With r2SCAN+U, we obtain for LaCoIrO6 (P312) (T = 300 K) a cubic forces at classical thermal displacements percent of harmonic of 15, a four phonon percent of heat carrying phonons scattering of 6 and a tunnelling percent of conductivity of 3.
With r2SCAN meta-GGA, we obtain for TaRhGe (F-43m) (at 300 K) a cubic forces at classical thermal displacements percent of harmonic of 12, a four phonon percent of heat carrying phonons scattering of 2 and a tunnelling percent of conductivity of 1.
With r2SCAN meta-GGA, we obtain for Ba7Ti2Nb4O21 (R-3m) (T = 600 K) a cubic forces at classical thermal displacements percent of harmonic of 22, a four phonon percent of heat carrying phonons scattering of 13 and a tunnelling percent of conductivity of 39.
Calculations on SrCuP2O7 (P2_1/c) (T = 600 K) with r2SCAN meta-GGA yield a cubic forces at classical thermal displacements percent of harmonic of 20, a four phonon percent of heat carrying phonons scattering of 14 and a tunnelling percent of conductivity of 41.
With r2SCAN meta-GGA, we obtain for YAlGeO5 (Pbam) (T = 600 K) a cubic forces at classical thermal displacements percent of harmonic of 18, a four phonon percent of heat carrying phonons scattering of 6 and a tunnelling percent of conductivity of 17.
Calculations on SrGd2O4 (Pnma) (at 300 K) with r2SCAN meta-GGA yield a cubic forces at classical thermal displacements percent of harmonic of 15, a four phonon percent of heat carrying phonons scattering of 14 and a tunnelling percent of conductivity of 14.
Calculations on Al2CO (P-4m2) (T = 300 K) with r2SCAN meta-GGA yield a cubic forces at classical thermal displacements percent of harmonic of 14, a four phonon percent of heat carrying phonons scattering of 6 and a tunnelling percent of conductivity of 0.00.
Calculations on KAgO (I4/mmm) (T = 300 K) with r2SCAN meta-GGA yield a cubic forces at classical thermal displacements percent of harmonic of 24, a four phonon percent of heat carrying phonons scattering of 9 and a tunnelling percent of conductivity of 6.
Calculations on RbLaW2O8 (C2/m) (at 600 K) with r2SCAN meta-GGA yield a cubic forces at classical thermal displacements percent of harmonic of 21, a four phonon percent of heat carrying phonons scattering of 14 and a tunnelling percent of conductivity of 30.
Calculations on Cu2Ge3O8 (C2/m) (T = 600 K) with r2SCAN meta-GGA yield a cubic forces at classical thermal displacements percent of harmonic of 19, a four phonon percent of heat carrying phonons scattering of 7 and a tunnelling percent of conductivity of 13.
Calculations on EuHCl (P4/nmm) (T = 600 K) with r2SCAN meta-GGA yield a cubic forces at classical thermal displacements percent of harmonic of 29, a four phonon percent of heat carrying phonons scattering of 13 and a tunnelling percent of conductivity of 7.
Calculations on Na6CdO4 (P42/nmc) (at 300 K) with r2SCAN meta-GGA yield a cubic forces at classical thermal displacements percent of harmonic of 25, a four phonon percent of heat carrying phonons scattering of 6 and a tunnelling percent of conductivity of 13.
Calculations on Sr4TeS3 (R-3m) (at 600 K) with r2SCAN+rVV10 yield a cubic forces at classical thermal displacements percent of harmonic of 26, a four phonon percent of heat carrying phonons scattering of 13 and a tunnelling percent of conductivity of 7.
With r2SCAN meta-GGA, we obtain for MgZnSi2O6 (C2/c) (at 600 K) a cubic forces at classical thermal displacements percent of harmonic of 18, a four phonon percent of heat carrying phonons scattering of 16 and a tunnelling percent of conductivity of 22.
With r2SCAN+rVV10, we obtain for MgSb4Te7 (P-3m1) (T = 300 K) a cubic forces at classical thermal displacements percent of harmonic of 21, a four phonon percent of heat carrying phonons scattering of 8 and a tunnelling percent of conductivity of 15.
Calculations on CsDyMo2O8 (P2/c) (T = 300 K) with r2SCAN meta-GGA yield a cubic forces at classical thermal displacements percent of harmonic of 14, a four phonon percent of heat carrying phonons scattering of 13 and a tunnelling percent of conductivity of 26.